Simulation summary

hybrid DFT (HSE06) run on orthorhombic PbS2 in #58, (001) surface plane, 10.9 Å film finished: calculated E_gap = 0.91 eV
HISS run on PtTe, (101) film, about 14 Å thick, with S for the outermost Te finished: ionization potential (IP) = 5.98 eV
DFT (PBEsol) run on orthorhombic BaTiO3, Er_Ti center, 1 in 8 finished: total spin moment m_s of the cell = 4 Bohr magnetons, highest spin magnetic moment among all atomic sites = 3.115 Bohr magnetons
DFT (r2SCAN) run on trigonal HfZrCTe in #164, v_C[0] center (next to 6 Zr), 32-atom cell, from the pure elements finished: ΔE_f = 3.22 eV